Relaxed structures from a DFT study of Ar at the coincidence interface of Cu(111) with N-terminated TiN(111)

They can include metastable forms and reference structures, such as a clean host or a free molecule. Learned potentials proposed many of the starting structures, and made any amorphous part.

A slab (ArCu84N36Ti27), relaxed in r2SCAN with the first 30 atoms held:
148
Lattice="7.5849 4.3791 0 -7.5849 4.3791 0 0 0 34.14" pbc="T T F"
Ti -0.851 1.46 12.562
Ti -3.37 2.925 12.562
Ti 1.687 2.925 12.562
Ti -5.908 4.39 12.562
Ti -0.851 4.39 12.562
Ti 4.206 4.39 12.562
Ti -3.38 5.839 12.562
Ti 1.677 5.839 12.562
Ti -0.842 7.304 12.562
N -5.062 2.925 13.506
N -0.005 2.925 13.506
N 5.052 2.925 13.506
N -0.005 0.006 13.638
N -2.534 1.465 13.649
N 2.523 1.465 13.649
N -2.534 4.385 13.638
N 2.523 4.385 13.638
N -0.005 5.844 13.649
Cu -1.256 0.756 15.253
Cu -2.558 2.927 15.253
Cu 2.499 2.927 15.253
Cu -6.316 5.093 15.253
Cu -3.784 5.134 15.253
Cu -1.259 5.093 15.253
Cu 1.273 5.135 15.253
Cu 3.798 5.093 15.253
Cu -0.029 7.306 15.253
Cu -5.062 2.925 15.401
Cu -0.005 2.925 15.401
Cu 5.052 2.925 15.401
Ar 0.91 1.359 3.232
N -0.005 0.006 6.502
N -2.534 1.466 6.501
N 2.523 1.466 6.502
N -5.062 2.926 6.501
N -0.005 2.925 6.502
N 5.051 2.925 6.501
N -2.534 4.385 6.501
N 2.523 4.385 6.501
N -0.005 5.845 6.501
Ti 0.837 1.466 7.31
Ti -1.691 2.925 7.309
Ti 3.366 2.926 7.309
Ti -4.219 4.385 7.309
Ti 0.837 4.385 7.309
Ti 5.894 4.385 7.309
Ti -1.691 5.845 7.309
Ti 3.365 5.845 7.308
Ti 0.838 7.305 7.309
N -0.848 1.465 8.846
N -3.375 2.925 8.846
N 1.681 2.925 8.846
N -5.905 4.385 8.846
N -0.848 4.385 8.846
N 4.208 4.385 8.846
N -3.377 5.844 8.846
N 1.68 5.844 8.846
N -0.847 7.304 8.846
Ti -0.005 0.005 9.992
Ti -2.533 1.464 9.992
Ti 2.524 1.464 9.992
Ti -5.061 2.924 9.993
Ti -0.005 2.924 9.993
Ti 5.052 2.924 9.993
Ti -2.533 4.384 9.992
Ti 2.524 4.384 9.991
Ti -0.005 5.843 9.992
N 0.838 1.465 11.237
N -1.69 2.924 11.236
N 3.366 2.924 11.236
N -4.219 4.384 11.236
N 0.838 4.384 11.236
N 5.894 4.384 11.236
N -1.69 5.844 11.237
N 3.366 5.844 11.236
N 0.838 7.304 11.236
Cu -0.005 0.006 17.307
Cu -2.533 4.385 17.308
Cu 2.524 4.385 17.307
Cu -1.282 2.196 17.353
Cu 1.265 2.184 17.354
Cu 3.775 2.196 17.353
Cu -5.054 4.396 17.353
Cu 0.002 4.396 17.353
Cu 5.059 4.396 17.353
Cu -1.263 6.564 17.354
Cu 1.247 6.575 17.353
Cu 3.793 6.564 17.354
Cu -2.534 1.466 19.422
Cu -0.007 1.461 19.408
Cu 2.523 1.466 19.422
Cu -6.329 3.658 19.408
Cu -3.793 3.657 19.408
Cu -1.272 3.658 19.407
Cu 1.264 3.657 19.408
Cu 3.784 3.658 19.407
Cu 6.32 3.657 19.408
Cu -2.535 5.84 19.408
Cu -0.005 5.845 19.422
Cu 2.522 5.84 19.408
Cu -1.267 0.736 21.479
Cu 1.259 0.736 21.48
Cu -5.06 2.926 21.471
Cu -2.532 2.927 21.479
Cu -0.003 2.926 21.471
Cu 2.525 2.927 21.479
Cu 5.053 2.926 21.471
Cu -3.795 5.115 21.479
Cu -1.269 5.115 21.48
Cu 1.261 5.115 21.479
Cu 3.788 5.115 21.48
Cu -0.004 7.306 21.479
Cu -0.004 0.006 23.543
Cu -3.797 2.196 23.542
Cu -1.267 2.197 23.542
Cu 1.26 2.196 23.542
Cu 3.789 2.197 23.542
Cu -5.06 4.385 23.542
Cu -2.532 4.385 23.543
Cu -0.004 4.385 23.542
Cu 2.524 4.385 23.543
Cu 5.053 4.385 23.542
Cu -1.269 6.576 23.542
Cu 1.261 6.576 23.542
Cu -2.529 1.468 25.601
Cu -0.001 1.468 25.602
Cu 2.527 1.468 25.601
Cu -6.322 3.657 25.602
Cu -3.794 3.657 25.602
Cu -1.265 3.657 25.602
Cu 1.263 3.657 25.602
Cu 3.791 3.657 25.602
Cu 6.319 3.657 25.602
Cu -2.53 5.847 25.602
Cu -0.001 5.847 25.601
Cu 2.527 5.847 25.602
Cu -1.267 0.737 27.643
Cu 1.261 0.737 27.643
Cu -5.059 2.927 27.643
Cu -2.531 2.927 27.643
Cu -0.003 2.927 27.643
Cu 2.525 2.926 27.643
Cu 5.054 2.927 27.643
Cu -3.795 5.116 27.643
Cu -1.267 5.116 27.643
Cu 1.261 5.116 27.643
Cu 3.79 5.116 27.643
Cu -0.003 7.306 27.643

A slab (ArCu84N36Ti27), relaxed in r2SCAN with the first 30 atoms held:
148
Lattice="7.5849 4.3791 0 -7.5849 4.3791 0 0 0 34.14" pbc="T T F"
Ti -0.851 1.46 12.562
Ti -3.37 2.925 12.562
Ti 1.687 2.925 12.562
Ti -5.908 4.39 12.562
Ti -0.851 4.39 12.562
Ti 4.206 4.39 12.562
Ti -3.38 5.839 12.562
Ti 1.677 5.839 12.562
Ti -0.842 7.304 12.562
N -5.062 2.925 13.506
N -0.005 2.925 13.506
N 5.052 2.925 13.506
N -0.005 0.006 13.638
N -2.534 1.465 13.649
N 2.523 1.465 13.649
N -2.534 4.385 13.638
N 2.523 4.385 13.638
N -0.005 5.844 13.649
Cu -1.256 0.756 15.253
Cu -2.558 2.927 15.253
Cu 2.499 2.927 15.253
Cu -6.316 5.093 15.253
Cu -3.784 5.134 15.253
Cu -1.259 5.093 15.253
Cu 1.273 5.135 15.253
Cu 3.798 5.093 15.253
Cu -0.029 7.306 15.253
Cu -5.062 2.925 15.401
Cu -0.005 2.925 15.401
Cu 5.052 2.925 15.401
Ar -3.379 5.867 3.272
N -0.005 0.006 6.501
N -2.534 1.466 6.501
N 2.523 1.466 6.502
N -5.062 2.926 6.501
N -0.005 2.926 6.501
N 5.051 2.926 6.502
N -2.534 4.385 6.502
N 2.523 4.385 6.501
N -0.006 5.845 6.501
Ti 0.837 1.466 7.309
Ti -1.691 2.926 7.309
Ti 3.366 2.926 7.309
Ti -4.219 4.385 7.309
Ti 0.837 4.385 7.309
Ti 5.894 4.385 7.309
Ti -1.691 5.845 7.309
Ti 3.365 5.845 7.309
Ti 0.837 7.305 7.309
N -0.848 1.465 8.846
N -3.376 2.925 8.846
N 1.681 2.925 8.846
N -5.905 4.385 8.846
N -0.848 4.385 8.846
N 4.208 4.386 8.846
N -3.377 5.844 8.846
N 1.68 5.844 8.846
N -0.847 7.304 8.846
Ti -0.005 0.005 9.991
Ti -2.533 1.464 9.992
Ti 2.524 1.464 9.992
Ti -5.061 2.924 9.993
Ti -0.005 2.924 9.993
Ti 5.052 2.924 9.993
Ti -2.533 4.384 9.992
Ti 2.524 4.384 9.991
Ti -0.005 5.844 9.992
N 0.838 1.465 11.237
N -1.69 2.924 11.236
N 3.366 2.924 11.236
N -4.219 4.384 11.236
N 0.838 4.384 11.236
N 5.894 4.384 11.236
N -1.69 5.844 11.237
N 3.366 5.844 11.237
N 0.838 7.304 11.236
Cu -0.005 0.006 17.307
Cu -2.533 4.385 17.308
Cu 2.524 4.385 17.307
Cu -1.282 2.196 17.353
Cu 1.265 2.185 17.354
Cu 3.775 2.196 17.353
Cu -5.054 4.396 17.353
Cu 0.002 4.396 17.353
Cu 5.059 4.396 17.353
Cu -1.263 6.564 17.354
Cu 1.247 6.575 17.353
Cu 3.793 6.564 17.354
Cu -2.534 1.466 19.422
Cu -0.006 1.461 19.408
Cu 2.523 1.466 19.422
Cu -6.329 3.658 19.408
Cu -3.793 3.657 19.408
Cu -1.272 3.658 19.407
Cu 1.264 3.657 19.408
Cu 3.784 3.658 19.407
Cu 6.32 3.657 19.408
Cu -2.535 5.84 19.408
Cu -0.005 5.845 19.422
Cu 2.522 5.84 19.408
Cu -1.267 0.736 21.479
Cu 1.259 0.736 21.48
Cu -5.06 2.927 21.471
Cu -2.532 2.927 21.479
Cu -0.003 2.927 21.471
Cu 2.525 2.927 21.479
Cu 5.053 2.927 21.471
Cu -3.795 5.116 21.479
Cu -1.269 5.115 21.48
Cu 1.261 5.116 21.479
Cu 3.788 5.115 21.48
Cu -0.003 7.306 21.479
Cu -0.004 0.007 23.543
Cu -3.797 2.197 23.542
Cu -1.267 2.197 23.542
Cu 1.26 2.197 23.542
Cu 3.79 2.197 23.542
Cu -5.06 4.386 23.542
Cu -2.532 4.386 23.543
Cu -0.004 4.386 23.542
Cu 2.524 4.386 23.543
Cu 5.053 4.386 23.542
Cu -1.269 6.576 23.542
Cu 1.261 6.576 23.542
Cu -2.529 1.468 25.601
Cu -0.001 1.468 25.602
Cu 2.527 1.468 25.601
Cu -6.322 3.658 25.602
Cu -3.794 3.658 25.602
Cu -1.265 3.658 25.602
Cu 1.263 3.658 25.602
Cu 3.791 3.658 25.602
Cu 6.32 3.658 25.602
Cu -2.529 5.847 25.602
Cu -0.001 5.848 25.601
Cu 2.527 5.847 25.602
Cu -1.267 0.737 27.643
Cu 1.261 0.737 27.643
Cu -5.059 2.927 27.643
Cu -2.531 2.927 27.643
Cu -0.002 2.927 27.643
Cu 2.526 2.927 27.643
Cu 5.054 2.927 27.643
Cu -3.795 5.117 27.643
Cu -1.267 5.117 27.643
Cu 1.261 5.117 27.643
Cu 3.79 5.117 27.643
Cu -0.003 7.306 27.643

A slab (ArCu84N36Ti27), relaxed in r2SCAN with the first 30 atoms held:
148
Lattice="7.5849 4.3791 0 -7.5849 4.3791 0 0 0 34.14" pbc="T T F"
Ti -0.851 1.46 12.562
Ti -3.37 2.925 12.562
Ti 1.687 2.925 12.562
Ti -5.908 4.39 12.562
Ti -0.851 4.39 12.562
Ti 4.206 4.39 12.562
Ti -3.38 5.839 12.562
Ti 1.677 5.839 12.562
Ti -0.842 7.304 12.562
N -5.062 2.925 13.506
N -0.005 2.925 13.506
N 5.052 2.925 13.506
N -0.005 0.006 13.638
N -2.534 1.465 13.649
N 2.523 1.465 13.649
N -2.534 4.385 13.638
N 2.523 4.385 13.638
N -0.005 5.844 13.649
Cu -1.256 0.756 15.253
Cu -2.558 2.927 15.253
Cu 2.499 2.927 15.253
Cu -6.316 5.093 15.253
Cu -3.784 5.134 15.253
Cu -1.259 5.093 15.253
Cu 1.273 5.135 15.253
Cu 3.798 5.093 15.253
Cu -0.029 7.306 15.253
Cu -5.062 2.925 15.401
Cu -0.005 2.925 15.401
Cu 5.052 2.925 15.401
Ar 1.693 2.926 3.266
N -0.005 0.006 6.501
N -2.534 1.466 6.501
N 2.523 1.466 6.502
N -5.062 2.926 6.501
N -0.005 2.926 6.502
N 5.051 2.926 6.501
N -2.534 4.385 6.501
N 2.523 4.385 6.502
N -0.005 5.845 6.501
Ti 0.837 1.466 7.31
Ti -1.691 2.926 7.309
Ti 3.366 2.926 7.309
Ti -4.219 4.385 7.309
Ti 0.837 4.385 7.31
Ti 5.894 4.385 7.309
Ti -1.691 5.845 7.309
Ti 3.365 5.845 7.309
Ti 0.837 7.305 7.309
N -0.848 1.465 8.846
N -3.375 2.925 8.846
N 1.681 2.925 8.846
N -5.905 4.385 8.846
N -0.848 4.385 8.846
N 4.208 4.385 8.846
N -3.377 5.844 8.846
N 1.68 5.844 8.846
N -0.847 7.304 8.846
Ti -0.005 0.005 9.992
Ti -2.533 1.464 9.992
Ti 2.524 1.464 9.992
Ti -5.061 2.924 9.993
Ti -0.005 2.924 9.993
Ti 5.052 2.924 9.993
Ti -2.533 4.384 9.992
Ti 2.524 4.384 9.992
Ti -0.005 5.844 9.992
N 0.838 1.465 11.237
N -1.69 2.924 11.236
N 3.366 2.924 11.236
N -4.219 4.384 11.236
N 0.838 4.384 11.236
N 5.894 4.384 11.236
N -1.69 5.844 11.237
N 3.366 5.844 11.237
N 0.838 7.304 11.236
Cu -0.005 0.006 17.307
Cu -2.533 4.385 17.308
Cu 2.524 4.385 17.307
Cu -1.281 2.196 17.353
Cu 1.265 2.185 17.354
Cu 3.775 2.196 17.353
Cu -5.054 4.396 17.353
Cu 0.003 4.396 17.353
Cu 5.059 4.396 17.353
Cu -1.263 6.564 17.354
Cu 1.247 6.576 17.353
Cu 3.793 6.564 17.354
Cu -2.534 1.466 19.422
Cu -0.006 1.462 19.408
Cu 2.523 1.466 19.422
Cu -6.329 3.659 19.407
Cu -3.793 3.657 19.407
Cu -1.272 3.659 19.407
Cu 1.264 3.657 19.407
Cu 3.784 3.659 19.407
Cu 6.321 3.657 19.408
Cu -2.535 5.841 19.408
Cu -0.005 5.846 19.422
Cu 2.522 5.841 19.408
Cu -1.267 0.737 21.479
Cu 1.26 0.737 21.48
Cu -5.06 2.927 21.471
Cu -2.532 2.928 21.479
Cu -0.003 2.927 21.471
Cu 2.525 2.928 21.479
Cu 5.054 2.927 21.471
Cu -3.795 5.116 21.479
Cu -1.269 5.116 21.48
Cu 1.262 5.116 21.479
Cu 3.788 5.116 21.48
Cu -0.003 7.307 21.479
Cu -0.004 0.008 23.543
Cu -3.797 2.198 23.542
Cu -1.267 2.198 23.542
Cu 1.26 2.198 23.542
Cu 3.79 2.198 23.542
Cu -5.06 4.387 23.542
Cu -2.532 4.387 23.543
Cu -0.004 4.387 23.542
Cu 2.524 4.387 23.543
Cu 5.053 4.387 23.542
Cu -1.268 6.577 23.542
Cu 1.261 6.577 23.542
Cu -2.529 1.47 25.601
Cu -0.001 1.469 25.602
Cu 2.528 1.47 25.601
Cu -6.321 3.659 25.602
Cu -3.793 3.659 25.602
Cu -1.265 3.659 25.602
Cu 1.263 3.659 25.602
Cu 3.792 3.659 25.602
Cu 6.32 3.659 25.602
Cu -2.529 5.848 25.602
Cu -0.001 5.849 25.601
Cu 2.528 5.848 25.602
Cu -1.267 0.739 27.643
Cu 1.262 0.739 27.643
Cu -5.059 2.928 27.643
Cu -2.531 2.928 27.643
Cu -0.002 2.928 27.643
Cu 2.526 2.928 27.643
Cu 5.054 2.928 27.643
Cu -3.795 5.118 27.643
Cu -1.267 5.118 27.643
Cu 1.262 5.118 27.643
Cu 3.79 5.118 27.643
Cu -0.002 7.308 27.643

A slab (ArCu84N36Ti27), relaxed in r2SCAN with the first 30 atoms held:
148
Lattice="7.5849 4.3791 0 -7.5849 4.3791 0 0 0 34.14" pbc="T T F"
Ti -0.851 1.46 12.562
Ti -3.37 2.925 12.562
Ti 1.687 2.925 12.562
Ti -5.908 4.39 12.562
Ti -0.851 4.39 12.562
Ti 4.206 4.39 12.562
Ti -3.38 5.839 12.562
Ti 1.677 5.839 12.562
Ti -0.842 7.304 12.562
N -5.062 2.925 13.506
N -0.005 2.925 13.506
N 5.052 2.925 13.506
N -0.005 0.006 13.638
N -2.534 1.465 13.649
N 2.523 1.465 13.649
N -2.534 4.385 13.638
N 2.523 4.385 13.638
N -0.005 5.844 13.649
Cu -1.256 0.756 15.253
Cu -2.558 2.927 15.253
Cu 2.499 2.927 15.253
Cu -6.316 5.093 15.253
Cu -3.784 5.134 15.253
Cu -1.259 5.093 15.253
Cu 1.273 5.135 15.253
Cu 3.798 5.093 15.253
Cu -0.029 7.306 15.253
Cu -5.062 2.925 15.401
Cu -0.005 2.925 15.401
Cu 5.052 2.925 15.401
N -0.005 0.006 6.501
N -2.534 1.466 6.501
N 2.523 1.466 6.501
N -5.062 2.925 6.501
N -0.005 2.926 6.501
N 5.051 2.925 6.501
N -2.534 4.385 6.501
N 2.523 4.385 6.501
N -0.005 5.845 6.501
Ti 0.837 1.466 7.309
Ti -1.691 2.926 7.309
Ti 3.366 2.926 7.309
Ti -4.219 4.385 7.309
Ti 0.837 4.385 7.309
Ti 5.894 4.385 7.309
Ti -1.691 5.845 7.309
Ti 3.365 5.845 7.309
Ti 0.837 7.305 7.309
N -0.848 1.465 8.846
N -3.375 2.925 8.846
N 1.681 2.925 8.846
N -5.905 4.385 8.846
N -0.848 4.385 8.846
N 4.208 4.385 8.846
N -3.377 5.844 8.846
N 1.68 5.844 8.846
N -0.847 7.304 8.846
Ti -0.005 0.005 9.992
Ti -2.533 1.464 9.992
Ti 2.524 1.464 9.992
Ti -5.061 2.924 9.993
Ti -0.005 2.924 9.993
Ti 5.052 2.924 9.993
Ti -2.533 4.384 9.992
Ti 2.524 4.384 9.992
Ti -0.005 5.843 9.992
N 0.838 1.465 11.237
N -1.69 2.924 11.236
N 3.366 2.924 11.236
N -4.219 4.384 11.236
N 0.838 4.384 11.236
N 5.894 4.384 11.236
N -1.69 5.844 11.237
N 3.366 5.844 11.237
N 0.838 7.304 11.236
Cu -0.005 0.006 17.307
Cu -2.533 4.385 17.308
Cu 2.523 4.385 17.307
Cu -1.282 2.196 17.353
Cu 1.265 2.184 17.354
Cu 3.775 2.196 17.353
Cu -5.054 4.396 17.353
Cu 0.002 4.396 17.353
Cu 5.059 4.396 17.353
Cu -1.263 6.564 17.354
Cu 1.247 6.575 17.353
Cu 3.793 6.564 17.354
Cu -2.534 1.466 19.422
Cu -0.007 1.461 19.408
Cu 2.523 1.466 19.422
Cu -6.329 3.658 19.407
Cu -3.793 3.657 19.408
Cu -1.273 3.658 19.408
Cu 1.264 3.657 19.408
Cu 3.784 3.658 19.408
Cu 6.32 3.657 19.407
Cu -2.535 5.84 19.408
Cu -0.006 5.845 19.422
Cu 2.521 5.84 19.408
Cu -1.267 0.736 21.479
Cu 1.259 0.736 21.48
Cu -5.06 2.926 21.471
Cu -2.532 2.927 21.479
Cu -0.004 2.927 21.471
Cu 2.525 2.927 21.479
Cu 5.053 2.926 21.471
Cu -3.796 5.115 21.479
Cu -1.269 5.115 21.48
Cu 1.261 5.116 21.479
Cu 3.788 5.115 21.48
Cu -0.004 7.306 21.479
Cu -0.005 0.006 23.544
Cu -3.797 2.197 23.542
Cu -1.268 2.197 23.542
Cu 1.259 2.196 23.542
Cu 3.789 2.197 23.542
Cu -5.061 4.385 23.542
Cu -2.533 4.386 23.543
Cu -0.004 4.386 23.542
Cu 2.524 4.386 23.543
Cu 5.053 4.385 23.542
Cu -1.269 6.576 23.542
Cu 1.261 6.576 23.542
Cu -2.53 1.468 25.601
Cu -0.002 1.468 25.602
Cu 2.527 1.468 25.601
Cu -6.322 3.658 25.603
Cu -3.794 3.658 25.602
Cu -1.266 3.657 25.602
Cu 1.262 3.657 25.602
Cu 3.791 3.658 25.602
Cu 6.319 3.658 25.603
Cu -2.53 5.847 25.602
Cu -0.002 5.847 25.602
Cu 2.527 5.847 25.602
Cu -1.268 0.738 27.642
Cu 1.261 0.738 27.642
Cu -5.059 2.927 27.643
Cu -2.532 2.927 27.643
Cu -0.003 2.927 27.643
Cu 2.525 2.927 27.643
Cu 5.053 2.927 27.643
Cu -3.796 5.116 27.643
Cu -1.268 5.115 27.642
Cu 1.261 5.116 27.642
Cu 3.789 5.116 27.643
Cu -0.003 7.306 27.644
Ar -0.027 7.312 31.261

A slab (ArCu83N36Ti27), relaxed in r2SCAN with the first 30 atoms held:
147
Lattice="7.5849 4.3791 0 -7.5849 4.3791 0 0 0 34.14" pbc="T T F"
Ti -0.851 1.46 12.562
Ti -3.37 2.925 12.562
Ti 1.687 2.925 12.562
Ti -5.908 4.39 12.562
Ti -0.851 4.39 12.562
Ti 4.206 4.39 12.562
Ti -3.38 5.839 12.562
Ti 1.677 5.839 12.562
Ti -0.842 7.304 12.562
N -5.062 2.925 13.506
N -0.005 2.925 13.506
N 5.052 2.925 13.506
N -0.005 0.006 13.638
N -2.534 1.465 13.649
N 2.523 1.465 13.649
N -2.534 4.385 13.638
N 2.523 4.385 13.638
N -0.005 5.844 13.649
Cu -1.256 0.756 15.253
Cu -2.558 2.927 15.253
Cu 2.499 2.927 15.253
Cu -6.316 5.093 15.253
Cu -3.784 5.134 15.253
Cu -1.259 5.093 15.253
Cu 1.273 5.135 15.253
Cu 3.798 5.093 15.253
Cu -0.029 7.306 15.253
Cu -5.062 2.925 15.401
Cu -0.005 2.925 15.401
Cu 5.052 2.925 15.401
Ar 1.678 2.939 3.279
N -0.005 0.006 6.501
N -2.534 1.466 6.501
N 2.523 1.466 6.501
N -5.062 2.926 6.501
N -0.005 2.926 6.501
N 5.051 2.926 6.501
N -2.534 4.385 6.501
N 2.523 4.385 6.502
N -0.005 5.845 6.501
Ti 0.837 1.466 7.309
Ti -1.691 2.926 7.309
Ti 3.366 2.926 7.309
Ti -4.219 4.385 7.309
Ti 0.837 4.385 7.309
Ti 5.894 4.385 7.308
Ti -1.691 5.845 7.309
Ti 3.366 5.845 7.309
Ti 0.837 7.305 7.308
N -0.849 1.465 8.846
N -3.376 2.925 8.846
N 1.681 2.925 8.846
N -5.905 4.386 8.846
N -0.848 4.386 8.846
N 4.208 4.386 8.846
N -3.377 5.844 8.846
N 1.68 5.844 8.846
N -0.847 7.305 8.846
Ti -0.005 0.005 9.991
Ti -2.533 1.465 9.992
Ti 2.523 1.465 9.992
Ti -5.061 2.925 9.993
Ti -0.005 2.925 9.993
Ti 5.052 2.925 9.993
Ti -2.533 4.385 9.991
Ti 2.523 4.384 9.992
Ti -0.005 5.844 9.992
N 0.838 1.465 11.236
N -1.69 2.924 11.236
N 3.366 2.925 11.236
N -4.219 4.384 11.236
N 0.837 4.385 11.236
N 5.894 4.384 11.236
N -1.69 5.844 11.236
N 3.366 5.844 11.236
N 0.838 7.304 11.236
Cu -0.006 0.005 17.307
Cu -2.533 4.384 17.307
Cu 2.523 4.384 17.308
Cu -1.283 2.195 17.353
Cu 1.264 2.184 17.354
Cu 3.774 2.195 17.354
Cu -5.055 4.396 17.353
Cu 0.002 4.395 17.353
Cu 5.058 4.395 17.354
Cu -1.264 6.563 17.353
Cu 1.246 6.575 17.352
Cu 3.792 6.563 17.353
Cu -2.536 1.465 19.422
Cu -0.007 1.46 19.408
Cu 2.523 1.466 19.425
Cu -6.33 3.659 19.407
Cu -3.792 3.658 19.407
Cu -1.272 3.657 19.407
Cu 1.264 3.656 19.41
Cu 3.783 3.657 19.41
Cu 6.319 3.655 19.407
Cu -2.535 5.839 19.408
Cu -0.004 5.844 19.422
Cu 2.521 5.84 19.408
Cu -1.27 0.734 21.476
Cu 1.258 0.738 21.481
Cu -5.06 2.929 21.467
Cu -2.532 2.926 21.476
Cu -0.002 2.924 21.472
Cu 2.525 2.927 21.487
Cu 5.052 2.925 21.472
Cu -3.794 5.117 21.481
Cu -1.266 5.113 21.476
Cu 1.263 5.115 21.481
Cu 3.786 5.115 21.481
Cu -0.004 7.306 21.476
Cu -0.007 0.008 23.538
Cu -3.798 2.2 23.537
Cu -1.267 2.193 23.537
Cu -5.059 4.395 23.541
Cu -2.527 4.388 23.539
Cu 0.005 4.382 23.541
Cu 5.048 4.382 23.541
Cu -1.266 6.572 23.537
Cu 1.265 6.579 23.537
Cu 1.264 2.199 23.552
Cu 3.789 2.198 23.552
Cu 2.526 4.384 23.553
Cu -2.53 1.465 25.587
Cu 0.007 1.473 25.598
Cu 2.527 1.491 25.637
Cu 1.284 3.646 25.638
Cu 3.771 3.646 25.637
Cu -6.32 3.66 25.588
Cu -3.797 3.659 25.588
Cu -1.262 3.658 25.588
Cu 6.316 3.658 25.588
Cu -0.001 5.844 25.587
Cu 2.526 5.837 25.598
Cu -2.539 5.851 25.599
Cu -1.27 0.735 27.635
Cu -5.06 2.93 27.637
Cu -2.531 2.926 27.642
Cu -0.026 2.925 27.609
Cu -6.337 5.096 27.609
Cu -3.782 5.096 27.61
Cu -1.265 5.114 27.637
Cu 1.251 5.138 27.61
Cu 3.8 5.138 27.608
Cu -2.508 7.304 27.608
Cu -0.003 7.305 27.642

A slab (ArCu83N36Ti27), relaxed in r2SCAN with the first 30 atoms held:
147
Lattice="7.5849 4.3791 0 -7.5849 4.3791 0 0 0 34.14" pbc="T T F"
Ti -0.851 1.46 12.562
Ti -3.37 2.925 12.562
Ti 1.687 2.925 12.562
Ti -5.908 4.39 12.562
Ti -0.851 4.39 12.562
Ti 4.206 4.39 12.562
Ti -3.38 5.839 12.562
Ti 1.677 5.839 12.562
Ti -0.842 7.304 12.562
N -5.062 2.925 13.506
N -0.005 2.925 13.506
N 5.052 2.925 13.506
N -0.005 0.006 13.638
N -2.534 1.465 13.649
N 2.523 1.465 13.649
N -2.534 4.385 13.638
N 2.523 4.385 13.638
N -0.005 5.844 13.649
Cu -1.256 0.756 15.253
Cu -2.558 2.927 15.253
Cu 2.499 2.927 15.253
Cu -6.316 5.093 15.253
Cu -3.784 5.134 15.253
Cu -1.259 5.093 15.253
Cu 1.273 5.135 15.253
Cu 3.798 5.093 15.253
Cu -0.029 7.306 15.253
Cu -5.062 2.925 15.401
Cu -0.005 2.925 15.401
Cu 5.052 2.925 15.401
N -0.006 0.006 6.501
N -2.534 1.466 6.501
N 2.523 1.466 6.501
N -5.062 2.925 6.501
N -0.005 2.926 6.501
N 5.051 2.926 6.501
N -2.534 4.385 6.501
N 2.523 4.385 6.501
N -0.005 5.845 6.501
Ti 0.837 1.466 7.309
Ti -1.691 2.926 7.309
Ti 3.366 2.926 7.309
Ti -4.219 4.385 7.309
Ti 0.837 4.385 7.309
Ti 5.894 4.385 7.309
Ti -1.691 5.845 7.309
Ti 3.365 5.845 7.309
Ti 0.837 7.305 7.309
N -0.849 1.465 8.846
N -3.376 2.925 8.846
N 1.681 2.925 8.846
N -5.905 4.386 8.846
N -0.848 4.386 8.846
N 4.208 4.386 8.846
N -3.377 5.844 8.846
N 1.68 5.844 8.846
N -0.847 7.305 8.846
Ti -0.005 0.005 9.991
Ti -2.533 1.465 9.992
Ti 2.523 1.465 9.992
Ti -5.061 2.925 9.993
Ti -0.005 2.925 9.993
Ti 5.052 2.925 9.993
Ti -2.533 4.384 9.992
Ti 2.523 4.384 9.991
Ti -0.005 5.844 9.992
N 0.838 1.465 11.236
N -1.69 2.924 11.236
N 3.366 2.925 11.236
N -4.219 4.384 11.236
N 0.837 4.385 11.236
N 5.894 4.384 11.236
N -1.69 5.844 11.236
N 3.366 5.844 11.236
N 0.838 7.304 11.236
Cu -0.006 0.006 17.307
Cu -2.534 4.385 17.307
Cu 2.523 4.385 17.308
Cu -1.283 2.196 17.353
Cu 1.264 2.184 17.354
Cu 3.774 2.196 17.354
Cu -5.055 4.396 17.353
Cu 0.002 4.396 17.353
Cu 5.058 4.395 17.354
Cu -1.264 6.563 17.353
Cu 1.246 6.576 17.352
Cu 3.792 6.564 17.353
Cu -2.536 1.466 19.422
Cu -0.008 1.461 19.408
Cu 2.522 1.467 19.425
Cu -6.33 3.66 19.407
Cu -3.793 3.659 19.407
Cu -1.272 3.658 19.407
Cu 1.264 3.657 19.41
Cu 3.783 3.658 19.41
Cu 6.319 3.656 19.407
Cu -2.535 5.84 19.408
Cu -0.004 5.845 19.422
Cu 2.521 5.84 19.408
Cu -1.27 0.735 21.476
Cu 1.258 0.739 21.481
Cu -5.06 2.93 21.467
Cu -2.532 2.927 21.477
Cu -0.003 2.925 21.472
Cu 2.524 2.928 21.486
Cu 5.051 2.926 21.472
Cu -3.795 5.118 21.481
Cu -1.266 5.114 21.476
Cu 1.263 5.116 21.481
Cu 3.785 5.115 21.481
Cu -0.004 7.307 21.477
Cu -0.007 0.009 23.539
Cu -3.799 2.201 23.537
Cu -1.267 2.194 23.537
Cu -5.06 4.396 23.541
Cu -2.528 4.389 23.539
Cu 0.004 4.383 23.541
Cu 5.047 4.383 23.541
Cu -1.267 6.573 23.537
Cu 1.265 6.58 23.538
Cu 1.263 2.2 23.552
Cu 3.788 2.199 23.552
Cu 2.525 4.385 23.553
Cu -2.53 1.466 25.587
Cu 0.007 1.474 25.598
Cu 2.527 1.492 25.638
Cu 1.283 3.646 25.639
Cu 3.77 3.646 25.637
Cu -6.321 3.66 25.588
Cu -3.797 3.659 25.588
Cu -1.263 3.659 25.588
Cu 6.316 3.659 25.588
Cu -0.002 5.845 25.587
Cu 2.526 5.838 25.599
Cu -2.54 5.852 25.599
Cu -1.271 0.736 27.635
Cu -5.06 2.93 27.638
Cu -2.532 2.927 27.643
Cu -0.028 2.926 27.608
Cu -6.338 5.095 27.608
Cu -3.782 5.095 27.61
Cu -1.265 5.115 27.637
Cu 1.249 5.14 27.61
Cu 3.8 5.139 27.607
Cu -2.507 7.304 27.608
Cu -0.004 7.306 27.643
Ar 2.505 2.904 30.652
